crystal & space group & system & method & remark & result \\
\hline
ruthenium monosilicide (RuSi) & Pm-3m & randomly distributed Si vacancies, mean over directions with stationary atoms, defect-to-lattice-site ratio 11.8:100, or 24% of the silicon positions & PBEsol + Kubo-Greenwood & not checked against measurements & residual resistivity 62.2 μΩ cm; residual resistivity per defect concentration 5.3 μΩ cm per % of sites \\
W$_{45}$N$_{30}$O$_{25}$ in the amorphous state & - & rapidly cooled from the melt, vibrations excluded & LDA + Kubo-Greenwood on PBEsol geometries & the same calculation in r2SCAN missed its lab check on glasses; the true value may be far higher, owing to localization; not fully relaxed; a learned potential made the glass & residual resistivity 355 μΩ cm \\
tantalum heminitride (Ta$_{2}$N) & P-3m1 & randomly distributed Ta vacancies, mean over directions with stationary atoms, defect-to-lattice-site ratio 3.0:100, or 5% of the tantalum positions & r²SCAN + Kubo-Greenwood on PBEsol geometries & not checked against measurements & residual resistivity 57.8 μΩ cm; residual resistivity per defect concentration 19 μΩ cm per % of sites \\
platinum monosilicide (PtSi) & Pnma & random substitution of silicon by platinum, mean over directions with stationary atoms, defect-to-lattice-site ratio 6.0:100, or 12% of the silicon positions & r²SCAN + Kubo-Greenwood on PBEsol geometries & not checked against measurements; the perfect host distorts too; part may come from the host's own distortion; a cell changed shape, which a film might not allow & residual resistivity 114 μΩ cm; residual resistivity per defect concentration 19 μΩ cm per % of sites \\
Ti$_{54}$C$_{36}$N$_{10}$ in the amorphous state & - & rapidly cooled from the melt, vibrations excluded & LDA + Kubo-Greenwood on PBEsol geometries & the same calculation in r2SCAN missed its lab check on glasses; some light atoms bonded to each other; a learned potential made the glass & residual resistivity 233 μΩ cm \\
tantalum mononitride (TaN) & Fm-3m & random substitution of tantalum by silicon, mean over directions with stationary atoms, defect-to-lattice-site ratio 2.9:100, or 6% of the tantalum positions & PBEsol + Kubo-Greenwood & not checked against measurements; may be somewhat high, as the method gives the perfect crystal a resistivity too; the perfect host distorts too; part may come from the host's own distortion & residual resistivity 59.1 μΩ cm; residual resistivity per defect concentration 20 μΩ cm per % of sites \\
amorphous Pt2Si & - & melt-quenched, atoms at rest & PBEsol + Kubo-Greenwood & the same calculation in r2SCAN missed its lab check on glasses; even the perfect host changes shape in PBEsol, so it may not keep this structure; a learned potential made the glass & residual resistivity 159 μΩ cm \\
titanium trialuminide (Al$_{3}$Ti) & I4/mmm & random substitution of titanium by aluminum, 3.1 point defects per 100 sites of the D0₂₂ lattice, corresponding to 12% of the titanium sites, atomic motion neglected, mean over crystal directions & r²SCAN + Kubo-Greenwood on PBEsol geometries & not checked against measurements & residual resistivity 78.6 μΩ cm; residual resistivity per defect concentration 25 μΩ cm per % of sites \\